DFT results

Calculations on Na3Y3Se2S4 (space group P-1, No. 2) with DFT-r2SCAN yield an average volume per atom of 23.6 Å^3/atom.

Calculations on the (001) surface plane of monoclinic InGaO3 (11.8 Å film) with rev-vdW-DF2 yield a valence band maximum below the vacuum level of 6.79 eV.

Calculations on a 2D form of ordered Zn0.25Cd0.75Se (space group I-42m, No. 121) (1 layer) with rVV10 yield an electron affinity (EA) of 4.29 eV.

Calculations on a 2D form of WSSe with LAK (remark: doubtful) yield an electron affinity (EA) of 3.15 eV.

With PET-OMAD-S (machine-learned potential), we obtain for Lu4Ag2LiCuS8 (space group Cm, No. 8) a K0 of 67 GPa.

Calculations on B_C (site 1 of 2) in Pb4C3Ge (space group P-4m2, No. 115) (16.7% B) with LAK (remark: doubtful: the average over energy may be far from the value at the Fermi level itself, and can even change the other way) yield a mean density of states in a window of roughly ±0.4 eV centred on EF of 0.144 states/eV per atom.

Calculations on Si substituting for As in zinc-blende AlAs (space group F-43m) (1 in 16) with PET-OMat-S (machine-learned potential) yield a ΔE_sub of 1.78 eV.

With DFT-PBEsol, we obtain for Mg2OsH6 (space group Fm-3m) an average volume per atom of 8.0 Å^3/atom.

With DFT-PBE, we obtain for Ni4MnAl3 (space group Im-3m, No. 229) (remark: not the ground state; doubtful: it includes the strain energy of another functional's geometry) a formation energy from the elements of -0.49 eV per atom.

Calculations on the (010) surface of PtNiSi2 (space group Pmc21) (17.3 Å film) with AM05 yield a mean density of states in a window of roughly ±0.2 eV centred on EF of 0.422 states/eV per atom.

Calculations on the (11-20) surface of Cd5S3Se2 (space group R3m) (8.5 Å film) with revPBE+D3 yield an electron affinity (EA) of 4.06 eV.

With DFT-r2SCAN, we obtain for a thin (110)-oriented layer of FeCo (about 10 Å thick, with Ti for the outermost Co) (remark: doubtful) a WF of 4.52 eV.